Within r²SCAN, the (21-30) facet of ReB2-type ruthenium diboride is found to have a surface energy per unit area of 2.66 J/m2.
Within r²SCAN, the (101) facet of copper manganese nitride (CuMn3N4) (I4/mmm) is found to have a surface energy per unit area of 1.23 J/m2.
Within GGA-PBEsol, the (102) surface of ThNi2Si2 (I4/mmm) (no spin) is found to have a surface energy per unit area of 1.85 J/m2.
Within r²SCAN, the (113) facet of zirconium nickel osmium antimonide (Zr2NiOsSb2) (P-4m2) (no spin) is found to have a surface energy per unit area of 1.83 J/m2.
Within GGA-PBEsol, the (011) facet of CsNbO2F2 (Pc) is found to have a surface energy per unit area of 0.40 J/m2.
The (021) facet of Ba3Al6Si2O16 (C2) was studied in GGA-PBEsol, where its surface energy per unit area equals 1.26 J/m2.
Within r²SCAN+rVV10, the (11-1) facet of rhodium telluride (RhTe3) (P2_1/c) is found to have a surface energy per unit area of 0.61 J/m2.
Within r²SCAN, the (0001) facet of calcium copper silicide (CaCu2Si) (P6_3/mmc) is found to have a surface energy per unit area of 1.00 J/m2.
Within r²SCAN, the (110) facet of BaAgCuSiTe4 (I-4) is found to have a surface energy per unit area of 0.34 J/m2.
Within r²SCAN, the (0001) facet of Cu9Au5 intermetallic (R-3m) is found to have a surface energy per unit area of 0.96 J/m2.
The (20-21) facet of titanium silicide (Ti3Si) (P6_3/mmc) was studied in r²SCAN, where its surface energy per unit area equals 2.01 J/m2.
The (100) surface of CrFeB4 (Pmmn) was studied in r²SCAN, where its surface energy per unit area equals 2.99 J/m2.